Calculated properties

According to r2SCAN, Ti3NbC2As2 (space group P3m1, trigonal) has a Ti 3d electron count per atom (filled states) of 2.8, a barycentre of the filled part of the Ti 3d band referenced to the Fermi energy of -2.56 eV, a Nb 4d electron count per atom (filled states) of 4.1, a C 2p electron count per atom (filled states) of 3.4, a barycentre of the filled part of the C 2p band referenced to the Fermi energy of -3.52 eV and an As 4s electron count per atom (filled states) of 1.6.